- film of hexagonal Mg(10-10) on rock-salt MgO(100): r2SCAN+rVV10 (remark: this method failed a lab check: work of separation) ideal work of separation (W_sep) 0.459 J m⁻²
- Fm-3m NaI(100) on Ia-3 In2O3(100): r2SCAN+rVV10 ideal work of separation (W_sep) 0.699 J m⁻², smallest cross-interface atomic separation 2.12 Å, potential step due to the interface dipole -0.817 eV
- Nb3N2 (R-3c, no. 167), partner: GaN(10-10): r2SCAN+rVV10 with HSE06's edges ΦBn at the GaN(10−10) interface (r2SCAN+rVV10, HSE06 band edges) 1.60 eV, ΦBp at the GaN(10−10) interface (r2SCAN+rVV10, HSE06 band edges) 1.65 eV
- film of trigonal Sc2C(0001) on cubic CaO(100): r2SCAN+rVV10 (remark: this method failed a lab check: work of separation) ideal work of separation (W_sep) 0.425 J m⁻²
- I4/mmm Ca2ZnN2(001) on R-3m CaCN2(01-12): r2SCAN+rVV10 ideal work of separation (W_sep) 1.04 J m⁻², smallest cross-interface atomic separation 2.45 Å, potential step due to the interface dipole -0.924 eV
- MgInIO6 (P321): r2SCAN+rVV10 total magnetic moment per atom 0.00 μ_B/atom
- film of tetragonal Pr2O2Te(103) on cubic InP(110): r2SCAN+rVV10 ideal work of separation (W_sep) 0.695 J m⁻², smallest cross-interface atomic separation 2.20 Å, potential step due to the interface dipole -0.875 eV
- InGaAs (In content 43.75%)/AlGaAs (Al content 43.75%) heterojunction on a (001) GaAs substrate: HSE06 + spin-orbit coupling conduction band offset (Al0.4375Ga0.5625As relative to In0.4375Ga0.5625As) 0.719 eV, valence band offset (In0.4375Ga0.5625As relative to Al0.4375Ga0.5625As) 0.412 eV, calculated band gap Eg of In0.4375Ga0.5625As 0.784 eV, calculated band gap Eg of Al0.4375Ga0.5625As 1.92 eV